Calculated properties

amorphous In-Ga-Zn oxide (In:Ga:Zn = 1:3:6), O atom (bonded to 1 Ga and 2 Zn; 3.85 Å from the defect) at an O vacancy holding one H (charge -1; as H on metal; the missing O was bonded to 1 Ga and 3 Zn; nearest metals Zn at 1.4 Å, Zn at 1.4 Å, Zn at 1.6 Å, Zn at 3.4 Å and Zn at 3.4 Å)
functional: r2SCAN
remark: such values missed their lab check; a learned potential made the glass; metals trap two of the electrons, and in HSE06 such forms are almost never as stable as charge +1
quadrupole coupling C_Q of ¹⁷O: 5.59 MHz
field-gradient asymmetry η: 0.18

gas-phase reaction BMe2(OEt) → BHMe2 + MeCHO
functional: ωB97M-V//PBE0-D3(BJ)
remark: not checked against measurements
reaction enthalpy at 298 K: 207.4 kJ/mol
Gibbs energy of reaction at 298 K and 1 bar: 155 kJ/mol
Gibbs energy of reaction at 500 K and 1 bar: 118 kJ/mol
Gibbs energy of reaction at 700 K and 1 bar: 81 kJ/mol

gas-phase reaction Al(CH3)3 + cyclo[CH2SiH2CH2SiH2] → Al(CH2SiH2CH2SiH2CH3)(CH3)2, second reactant: a molecular model of a carbosilane ring of two Si; surface modeled: a low-k organosilicate
functional: ωB97M-V//ωB97X-D3(BJ)
remark: not checked against measurements
activation enthalpy at 298 K (from separated reactants, singlet path): 88.3 kJ/mol

cerium-doped HfO₂, monoclinic P21/c polymorph, 6.25% cation-site doping, epitaxially strained to the (001) plane of the polar phase at +2% biaxial strain, in its own lowest-energy orientation, single Hf₃₀Ce₂O₆₄ SQS
functional: PBEsol
remark: not checked against measurements
mean static permittivity (at fixed strain): 19.1
static permittivity normal to the film (at fixed strain, with its long axis in the film's plane and its twofold axis in the film's plane): 21.8
mean optical permittivity: 5.09
lowest principal static permittivity (at fixed strain): 16.2
middle principal static permittivity (at fixed strain): 19.3
highest principal static permittivity (at fixed strain): 21.9

adsorbate-free GaN(101̄0), reaction N2H4(g) → N2H3* + H* (dissociative adsorption; N2H3 goes to the Ga atom and H to the N atom) at two bonded surface atoms (bare Ga and bare N), surface cell area 1.32 nm²
functional: rev-vdW-DF2//r²SCAN+rVV10
remark: not checked against measurements
adsorption energy before reaction (negative if bound): -2.01 eV
reaction energy (from the separated reactants to the product): -2.88 eV

complexation reaction [TaO(C₂H₄NO₂)(OH)₂(H₂O)] + C₂H₅NO₂ ⇌ [TaO(C₂H₄NO₂)₂(OH)(H₂O)] + H₂O in aqueous medium, ligand, in any protonation state: glycinate
functional: ωB97M-V/C-PCM//B3LYP-D4 with no outer waters
remark: not checked against measurements, and ωB97M-V/SMD's mean absolute error on binding constants is 8.1 log units
log10 of the equilibrium constant at 25 °C: 5.2

the reactant complex of the gas-phase ligand exchange IrF6 + TiCl4 → IrClF5 + TiCl3F, quartet
functional: ωB97X-D3(BJ)
entropy at 298 K and 1 bar relative to the separated reactants: -139.1 J/(mol K)
F-Ti distance (additional bond between the two reactants): 2.12 Å
F-Ti Mayer bond order (additional bond between the two reactants): 0.36
total Hirshfeld charge on the first reactant's atoms: -0.22 e
net spin population on the first reactant's atoms: 2.00

tetragonal SrTiO3 in I4/mcm, vacancy of Ti, charge -4, atom: O with 1 Ti at 1.78 Å and 4 Sr at 2.58 to 2.66 Å, 2.1 Å from the defect
functional: HSE06 ΔSCF on r²SCAN geometries
remark: such values missed their lab check
core-level O 1s binding-energy shift (relative to the same site in the perfect crystal): -0.56 eV
core-level O 1s binding-energy shift (relative to the mean over O's sites in the perfect crystal): -0.56 eV